(001) facet of monoclinic HfO2 hydroxylated to 7.6 bridging OH sites per nm², band of the bend of OH bonded to two Hf (the 3rd highest in wavenumber of 5 such; 4 modes per cell) at the reacting site after the step O-H* + HfCl4 → O-HfCl3* + HCl, cell area 1.1 nm² | r2SCAN+rVV10 (remark: not checked against measurements; the product may have lower forms) | infrared intensity (per cell, field normal to the surface): 13 km/mol
Ru(0001) (clean), band of the antisymmetric deformation of CH3 bonded to C (2 modes per cell) at the reacting site after the step EtSH → SEt* + H* (EtSH dissociates at a bond to H), cell area 1.0 nm² | r2SCAN+rVV10 (remark: not checked against measurements; the product may have lower forms) | infrared intensity (per cell, field normal to the surface): 3.7 km/mol
Si(001)-2×1 with adsorbed H on all spectator sites, band of the antisymmetric deformation of CH3 bonded to Si (2 modes per cell) at the reacting site after the step SiH3CH3(g) → SiH2CH3* + H* (at the two atoms of one dimer (bare Ge and bare Ge)), cell area 2.4 nm² | PBEsol (remark: not checked against measurements; the product may have lower forms; rough, from few k-points) | infrared intensity (per cell, summed over both in-plane directions): 25 km/mol
β-Si3N4(0001) with 6.0 Si-H and 6.0 NH per nm², band of the bend of NH bonded to two Si (mixed with the antisymmetric Si-N stretch of NH bonded to two Si; 9 modes per cell), cell area 1.5 nm² | PBEsol (remark: not checked against measurements) | infrared intensity (per cell, field normal to the surface): 150 km/mol
OH-terminated amorphous SiO2 (4.1 OH nm⁻²), band of the Si-O stretch of OH bonded to Si (mixed with the motion of the slab's own bonds; 4 modes per cell) at the reacting site before the step O-H* + SiMe3(NMe2) → O-SiMe2(NMe2)* + CH4, cell area 1.5 nm² | PBEsol (remark: not checked against measurements; one small patch, and a learned potential made the glass) | infrared intensity (per cell, field normal to the surface): 230 km/mol
OH-terminated α-Al2O3(0001) with 15.3 bridging OH nm⁻², band of the Si-O stretch of O bonded to two Al and Si (mixed with the skeletal bend at Si bonded to three C and O; one mode per cell) at the reacting site after the step O-H* + SiMe3(NMe2) → O-SiMe3* + HNMe2, cell area 1.4 nm² | PBEsol (remark: not checked against measurements; the product may have lower forms; rough, from few k-points) | infrared intensity (per cell, summed over both in-plane directions): 20 km/mol
hydroxylated wurtzite ZnO(10-10), with 3.0 terminal OH, 3.0 bridging OH and 3.0 H2O per nm², band of the bend of OH bonded to Zn (mixed with the torsion of OH2 bonded to Zn; 4 modes per cell), 1.3 nm² cell | r2SCAN+rVV10 (remark: not checked against measurements) | infrared intensity (per cell, field normal to the surface): 13 km/mol
(OH + H)/Ge(100)-(2×1) with one pair on every dimer and all pairs oriented alike along the row, band of the O-H stretch of OH bonded to Ge and Hf (one mode per cell) at the reacting site after the step O-H* + HfCl4 → O-HfCl3* + HCl, cell area 1.3 nm² | rev-vdW-DF2 (remark: not checked against measurements; the product may have lower forms) | infrared intensity (per cell, field normal to the surface): 22 km/mol
Cu(111) (clean), band of the skeletal bend at CH bonded to two C (mixed with the skeletal bend at CH bonded to two C and Cu; the 4th highest in wavenumber of 5 such; one mode per cell) at the reacting site after the step aniline → NHPh* + H* (aniline dissociates at a bond to H), cell area 0.9 nm² | rev-vdW-DF2 (remark: not checked against measurements; the product may have lower forms) | infrared intensity (per cell, field normal to the surface): 0.0 km/mol
hydroxylated β-Ga2O3(010) (5.8 terminal OH/nm², 5.8 bridging OH/nm²), band of the Ga-O stretch of OH bonded to Ga (mixed with the antisymmetric Ga-O stretch of OH bonded to two Ga; the 2nd highest in wavenumber of 3 such; 2 modes per cell), cell area 1.4 nm² | r2SCAN+rVV10 (remark: not checked against measurements; noisy force constants; less sure, as it couples to atoms that were held) | infrared intensity (per cell, field normal to the surface): 46 km/mol
Mo(110) (clean), band of the rock of CH2 bonded to C and S (mixed with the rock of CH3 bonded to C; one mode per cell) at the reacting site after the step EtSH → SEt* + H* (EtSH dissociates at a bond to H), cell area 1.1 nm² | PBEsol (remark: not checked against measurements; the product may have lower forms) | infrared intensity (per cell, field normal to the surface): 0.1 km/mol
AlN(10-10) fully covered with Al–NH2 and N–H groups (one adsorbate per top-layer Al or N), band of the antisymmetric deformation of CH3 bonded to Si (6 modes per cell) at the reacting site after the step N-H* + SiMe3(NMe2) → N-SiMe3* + HNMe2, cell area 0.9 nm² | rev-vdW-DF2 (remark: not checked against measurements; the product may have lower forms) | infrared intensity (per cell, field normal to the surface): 9.9 km/mol